We ran TASK on orthorhombic Au₃Hf (Pmmn) (cell chosen so that a < b) (remark: not checked against measurements) and found that its Fermi surface area summed over both spins is 22.0 Å⁻², its mean Fermi velocity is 7.13 ×10⁵ m/s and its density of states at the Fermi level is 0.369 states/(eV atom).
When orthorhombic IrTa (Pmma) is calculated with r2SCAN (remark: not checked against measurements; the lattice has imaginary phonons at 295 K in one or more functionals), the Fermi surface area summed over both spins is 34.4 Å⁻², the mean Fermi velocity is 5.39 ×10⁵ m/s and the density of states at the Fermi level is 0.700 states/(eV atom).